Ca2PbCdCl8 (P2/m) by r²SCAN+rVV10 => electron effective mass along b 1.2 m0, electron effective mass me* at 5° to [10−1] 1.5 m0, electron effective mass me* at 7° to [101] 3.4 m0
Al3Au2RhZr3 (P-62m) by r²SCAN => C_abs/V of a small sphere in water (400–700 nm) 15 μm²/μm³, C_abs/V of a small sphere in water (700–1350 nm) 5.0 μm²/μm³
O3-lithium titanium disulfide by r²SCAN => unscreened plasma energy of the conduction electrons 1.78 eV, smallest eigenvalue of the unscreened plasma frequency tensor 0.09 eV, energy of the lowest plasmon mode 1.42 eV, photon-energy span of the clear window above the plasmon 0.77 eV, percentage of solar radiation absorbed by an opaque slab 70 %, VLT (10 nm film) 77 %
IrPt2Se6 (C2/m) by r²SCAN+rVV10 => ε2 at 0.5 eV excluding the intraband (Drude) term 22, ε2 at 0.75 eV excluding the intraband (Drude) term 17, ε2 at 1 eV excluding the intraband (Drude) term 9.2, ε2 at 1.25 eV excluding the intraband (Drude) term 10, ε2 at 1.5 eV excluding the intraband (Drude) term 11, ε2 at 2 eV excluding the intraband (Drude) term 12
ZnNi4Co (P4/mmm) by r²SCAN => ⟨V_Bader⟩(Co) 10.5 Å³, ⟨V_Bader⟩(Ni) 11.0 Å³, ⟨V_Bader⟩(Zn) 10.8 Å³
lutetium oxyiodide (P4/nmm) by r²SCAN+rVV10 => DOS effective mass md* of the conduction band 4.4 m0, Nc at 300 K 2.3e+20 per cm³, energy offset of the second conduction band from the first 0.00 eV, hole mass 0.65 m0, hole density-of-states effective mass 3.6 m0, effective density of states in the valence band at 300 K 1.7e+20 per cm³
Co2Zr3Si7 (P2/m) by r²SCAN => width of the hyperbolic region 0.00 eV, mean imaginary dielectric constant ε₂ due to interband transitions at wavelengths of 800 to 2500 nm 46
GaZn2La4 (R-3m) by r²SCAN => C_abs/V of a small sphere in water (400–700 nm) 18 μm²/μm³, C_abs/V of a small sphere in water (700–1350 nm) 5.1 μm²/μm³
Ni2Mg2Ca (I4/mmm) by r²SCAN => ⟨V_Bader⟩(Ca) 14.6 Å³, ⟨V_Bader⟩(Mg) 7.7 Å³, ⟨V_Bader⟩(Ni) 32.2 Å³
Nb2CAs MAX phase (P63/mmc) by r²SCAN => worst-axis ρ0λ 14.1 ×10⁻¹⁶ Ω m²
Sr3Ag2In4 (C2/m) by r²SCAN => minimum Ag–In interatomic distance 2.87 Å, minimum Sr–In interatomic distance 3.34 Å, minimum Sr–Ag interatomic distance 3.37 Å
PdC10N2H10Cl2 (P-1) by r²SCAN+rVV10 => mh* at 12° from [110] 42 m0